We ran RPBE//rev-vdW-DF2 on the surface reaction CCHCHCO_ads → CCCHCO_ads + H_ads on single-crystal Mo(110) and found that its barrier height from the adsorbed reactant to the transition state is 1.17 eV.